{"formula": "Mo₂O₅", "sg": "Pnna, no. 52", "xc": "a test of r2SCAN+U's magnetic order (no splitting calculated)", "remark": "not an altermagnet", "average altermagnetic spin splitting (HSE06) [eV]": 0.000}
{"formula": "CuPdO₂", "sg": "I4₁/amd, no. 141", "xc": "a test of r2SCAN+U's magnetic order (no splitting calculated)", "remark": "not an altermagnet", "average altermagnetic spin splitting (HSE06) [eV]": 0.000}
{"formula": "K₄Cu₄OCl₁₀", "sg": "C2/c, no. 15", "xc": "a test of r2SCAN+U's magnetic order (no splitting calculated)", "remark": "not an altermagnet, but too close in energy to one to be ranked", "average altermagnetic spin splitting (HSE06) [eV]": 0.000}
{"formula": "Cu₃ZnBeO₅", "sg": "P4₂mc, no. 105", "xc": "HSE06", "average altermagnetic spin splitting (HSE06) [eV]": 0.305}
{"formula": "Co₃MnF₁₂", "sg": "P1̄, no. 2", "xc": "a test of r2SCAN+U's magnetic order (no splitting calculated)", "average altermagnetic spin splitting (HSE06) [eV]": 0.000}
{"formula": "BiFeO3", "sg": "Cc", "xc": "HSE06", "average altermagnetic spin splitting (HSE06) [eV]": 0.035}
{"formula": "LaMoO3", "sg": "Pnma", "xc": "a study of an altermagnet's splitting in HSE06 (with r2SCAN+U's k-mesh correction)", "remark": "from a coarse k-mesh", "average altermagnetic spin splitting (HSE06) [eV]": 0.011}
{"formula": "Gd₂Si₂O₇", "sg": "Pnma, no. 62", "xc": "a test of r2SCAN's magnetic order (no splitting calculated)", "remark": "not an altermagnet, but too close in energy to one to be ranked", "average altermagnetic spin splitting (HSE06) [eV]": 0.000}